Calculated properties

Formula & System & Functional & Remark & Specific resistance for spin-up electrons [fΩ m²] & Specific resistance, ↓ spin channel only [fΩ m²] \\
\hline
NiAl (CsCl structure) Σ3 (111)[1$\bar{1}$0] STGB containing Co substituted for Al & solute concentration per unit boundary area: 7.04 nm⁻² & LDA + Landauer transport & the same calculation in r2SCAN missed its lab check on pure metals' clean boundaries; the functionals differ widely on the added resistance; what a magnetic solute adds depends strongly on the functional; may not be converged & 2.23 & 4.12 \\